Computed values

- SnCdAu2Te4 in I-42m: DFT-HSE06 density of states within about 0.2 eV of the Fermi level 0.019 states/eV per atom